tetragonal CsMgBi (1 0 0) in P4/nmm, 5.0 Å film by DFT-HSE06 -> theoretical bandgap 1.34 eV